Computed values

With transition-state theory on r2SCAN+rVV10, we obtain for (1,3-cyclohexadiene)(p-cymene)ruthenium adsorbed on AlN(0001), with NH2 on three in four of the top Al atoms and NH3 on the rest (1.00 nm² cell, gas at 10 Pa) (remark: not checked against measurements; crowded by its periodic images; the polar slab has an unscreened field) a log10(θ) at adsorption-desorption equilibrium for the intact molecule, 250 °C, reactions ignored of -6.3.